Calculated properties

monoclinic Sc3Zr [C2/m, monoclinic], Nb substitutional on Sc (site 1 of 3), 1 in 24 | HSE03+SOC | density of states within about 0.4 eV of the Fermi level: 1.260 states/eV per atom
SrRh2B2 [Fddd], O substituting for B, 1 in 12 | r2SCAN+D3(BJ)-ATM | density of states within about 0.4 eV of the Fermi level: 0.264 states/eV per atom
V4SbSe8 [F-43m] | HSE06 | density of states within about 0.4 eV of the Fermi level: 0.138 states/eV per atom | spin polarisation near the Fermi level: 39.20 % | largest spin moment on one atom: 2.001 μB
tetragonal Ba2IrZnN [P4/mmm, tetragonal], Cu substitutional on Zn, 16.7% Cu | LDA | density of states within about 0.4 eV of the Fermi level: 0.509 states/eV per atom
tetragonal Hf2Pt9Pd [P4/mmm, tetragonal], neutral C at an interstitial site, 24-atom cell | PBEsol (remark: doubtful) | density of states within about 0.4 eV of the Fermi level: 0.545 states/eV per atom
Ca2RhAl3 [R-3m] | r2SCAN+SOC | density of states within about 0.4 eV of the Fermi level: 0.474 states/eV per atom
hexagonal ZrNb2N3 [P-6m2, hexagonal], C substitutional on N (site 1 of 3), 1 in 24 | HSEsol | density of states within about 0.4 eV of the Fermi level: 0.222 states/eV per atom
orthorhombic Ti2NbAl9 [Immm, orthorhombic], neutral N at an interstitial site, 36-atom cell | HSEsol | density of states within about 0.4 eV of the Fermi level: 0.240 states/eV per atom
L10 AuCu [P4/mmm], Pb substituting for Au, 1 in 16 | PBEsol | density of states within about 0.4 eV of the Fermi level: 0.288 states/eV per atom
orthorhombic La2ZrScBiSb [Imm2, orthorhombic] | PBEsol | density of states within about 0.4 eV of the Fermi level: 1.351 states/eV per atom | shear modulus (Hill average): 26.47 GPa | Young's modulus (Hill average): 70.41 GPa | energy of mixing from La2Sc2BiSb and La2Zr2BiSb in the I4mm structure: 27.83 meV/atom | Poisson's ratio (Hill average): 0.330 | longitudinal speed of sound in a polycrystal: 3.764 km/s
Y2Ir3GaSi4 [P-4m2] | r2SCAN | density of states within about 0.4 eV of the Fermi level: 0.442 states/eV per atom
monoclinic Co3Pd2Ni5 [Cm, monoclinic], neutral vacancy on the Ni sublattice (next to 4 Co and 8 Ni), 30-atom cell | r2SCAN-L | density of states within about 0.4 eV of the Fermi level: 1.181 states/eV per atom | spin polarisation near the Fermi level: -72.23 % | net spin moment of the cell: 27.74 μB | largest spin moment on one atom: 1.932 μB
tetragonal ScZrBi [I4/mmm, tetragonal] | LDA | density of states within about 0.4 eV of the Fermi level: 0.988 states/eV per atom
cubic Ta3Mo5 [Im-3m, cubic], W substitutional on Mo (next to 8 Mo), 1 in 20 | r2SCAN | density of states within about 0.4 eV of the Fermi level: 0.560 states/eV per atom
rhombohedral IrPd3Al4 [R3, rhombohedral], Pt substitutional on Ir, 1 in 4 | MS-PBEl | density of states within about 0.4 eV of the Fermi level: 0.358 states/eV per atom
CoO2 (cobalt dioxide), Ni substitutional on Co in a sheet, 1 in 12 | PBEsol | density of states within about 0.4 eV of the Fermi level: 0.737 states/eV per atom | spin polarisation near the Fermi level: -61.14 % | net spin moment of the cell: 10.98 μB | largest spin moment on one atom: 0.754 μB
1T-zirconium ditelluride | r2SCAN+D3(BJ) | density of states within about 0.4 eV of the Fermi level: 0.249 states/eV per atom
hexagonal Mn4ZnN3 [P6_3/mmc, hexagonal] | r2SCAN+rVV10 | density of states within about 0.4 eV of the Fermi level: 0.489 states/eV per atom | spin polarisation near the Fermi level: 8.21 % | largest spin moment on one atom: 3.489 μB
monoclinic NbMoW12Al2 [C2/m, monoclinic] | AM05 | density of states within about 0.4 eV of the Fermi level: 0.601 states/eV per atom
monoclinic V5Se2S2 [C2/m, monoclinic], neutral vanadium on the Se site, 27-atom cell | r2SCAN | density of states within about 0.4 eV of the Fermi level: 0.665 states/eV per atom
NaPd3Ge2 [Imma], Cu substituting for Pd (site 2 of 2), 1 in 18 | PBEsol | density of states within about 0.4 eV of the Fermi level: 0.257 states/eV per atom
orthorhombic ZrRh8Sb2 [Immm, orthorhombic], neutral interstitial Zr, 33-atom cell | r2SCAN (remark: doubtful: the average over energy may be far from the value at the Fermi level itself, and can even change the other way) | density of states within about 0.4 eV of the Fermi level: 0.716 states/eV per atom
tetragonal Ti2MoAu [P4/mmm, tetragonal] | r2SCAN+rVV10 | density of states within about 0.4 eV of the Fermi level: 0.800 states/eV per atom
orthorhombic Pt2Pd5Al [Pbam, orthorhombic], neutral vacancy on the Pt sublattice, 32-atom cell | WC | density of states within about 0.4 eV of the Fermi level: 1.040 states/eV per atom
Cr5S8 [C2/m], O substituting for S (site 2 of 3), 1 in 16 | PBEsol (remark: not the ground state) | density of states within about 0.4 eV of the Fermi level: 0.466 states/eV per atom | spin polarisation near the Fermi level: 67.34 % | net spin moment of the cell: 27.87 μB | largest spin moment on one atom: 2.743 μB
IrNi2Zn4 [I4/mmm] | vdW-DF-C09 | density of states within about 0.4 eV of the Fermi level: 0.361 states/eV per atom
tetragonal Mg3ZrPd4 [P4/mmm, tetragonal] | LDA | density of states within about 0.4 eV of the Fermi level: 0.510 states/eV per atom
hexagonal TiIr3 [P6_3/mmc, hexagonal], vanadium substitutional on Ti, 1 in 6 | HSE06 | density of states within about 0.4 eV of the Fermi level: 0.526 states/eV per atom
rhombohedral Y4CuZn2Ga [R-3m, rhombohedral], Mg substitutional on Zn, 1 in 8 | r2SCAN | density of states within about 0.4 eV of the Fermi level: 0.739 states/eV per atom
HfTi3CrC5 [R3m], neutral C vacancy (site 5 of 5), 40-atom cell | PBEsol | density of states within about 0.4 eV of the Fermi level: 0.332 states/eV per atom | spin polarisation near the Fermi level: 15.93 % | net spin moment of the cell: 1.59 μB | largest spin moment on one atom: 1.245 μB
trigonal Zr6IrTe2 [P31m, trigonal] | HSE06 | density of states within about 0.4 eV of the Fermi level: 0.489 states/eV per atom
BaRhIrSn2 [I-4m2], Cs substituting for Ba, 1 in 5 | r2SCAN+D3(BJ)-ATM | density of states within about 0.4 eV of the Fermi level: 0.354 states/eV per atom